Simulation summary

| compound | symmetry | case | functional | remark | result |
|---|---|---|---|---|---|
| dissociative electron capture by BiH yielding Bi⁻ + H in the gas phase | - | - | CCSD(T)//ωB97X-D3(BJ) | not checked against measurements | thermochemical threshold Eth(0 K) 1.08 eV |
| 180° ferroelectric domain wall lying in the (101̄0) plane of wurtzite Al₀.₇₅₀Ga₀.₂₅₀N | - | inversion boundary IDB* with zigzag structure, one sample of random alloy disorder on 216 sites | r²SCAN on r²SCAN+rVV10 geometries | not checked against measurements | areal energy density of the domain wall 269 mJ/m²; average activation energy per unit wall area for moving a flat domain wall by one step 563 mJ/m² |
| β-Si3N4(0001) with 6.0 NH2 and 6.0 NH per nm² | - | reaction N-AlMe(OiPr)* + NH3 → N-Al(NH2)(OiPr)* + CH4 (co-reactant's ligand exchange; following N-H* + AlMe2(OiPr) → N-AlMe(OiPr)* + CH4; the grafted Al is bonded to one N and two NH2 of the surface), 1.50 nm² cell | r²SCAN+rVV10 | - | ZPE(TS) − ZPE(adsorbed state) -0.13 eV; ΔE_ZPE of the TS with respect to the separated reactants -0.06 eV; zero-point correction to E_ads before reaction 0.07 eV; ZPE correction to the reaction energy, separated reactants → separated products 0.00 eV |
| interstitial B at the Σ3 (111)[1-10] symmetric tilt grain boundary in bcc Mo | - | one B atom per 0.17 nm² of boundary, pulled along its normal at 0 K with the lateral lattice held, 30-site bicrystal 4.5 Å across at its narrowest with boundaries 14 Å apart | DFT-r2SCAN | not checked against measurements; usually a few % past an instability | ideal tensile strength (maximum normal stress) 34.9 GPa |
| Ir | Fm3̄m, cubic | freestanding 2.32 nm (110) film, 17 monolayers, 300 K, transport along [11̄0], projected onto atomic spheres | DFT-r2SCAN | - | ballistic conductance projected onto layer 1 from the top, normalized to the total 8.4 %; ballistic conductance projected onto layer 2 from the top, normalized to the total 6.7 %; ballistic conductance projected onto layer 3 from the top, normalized to the total 5.1 %; ballistic conductance projected onto layer 4 from the top, normalized to the total 5.3 %; ballistic conductance projected onto layer 5 from the top, normalized to the total 5.2 %; ballistic conductance projected onto layer 6 from the top, normalized to the total 5.2 % |
| Cl₂ precursor or reactant on an unpassivated monoclinic HfO₂(1̄11) surface | - | adsorbed without dissociation, 0.76/nm² | HSE06-D3//r²SCAN+rVV10 | not checked against measurements; at best metastable, as a reacted form is lower in r2SCAN+rVV10 | energy of adsorption, negative when adsorption is favorable -0.66 eV |
| gas-phase dissociation RhCp(CO)(PF3) → Rh(CO)(PF3) + Cp | - | - | B2GP-PLYP-D3(BJ)//ωB97X-D3(BJ) | not checked against measurements | energy required to break the bond at T = 0 K 4.18 eV |
| Cl-adsorbed Pd(110) (θ = 2.3 Cl/nm², initially adsorbate-free surface) | - | removal of one surface atom as Pd(g), 0.86 nm² surface cell | RPBE//r²SCAN+rVV10 | not checked against measurements; an upper bound; its electronic state is in doubt; r2SCAN+rVV10's magnetism here may be an artefact | E_removal (easiest site found, any ligands from the surface) 3.24 eV |